DFT results

Within MACE-MPA-0 (machine-learned potential), TiPb4Ba2O8 (#139) (remark: without LO-TO splitting) is found to have a highest zone-center phonon of 510 cm⁻¹.